Calculated properties

r2SCAN+rVV10 gives the Na₂MgCl₄(010) surface [Imma] a surface formation energy of 0.34 J m⁻².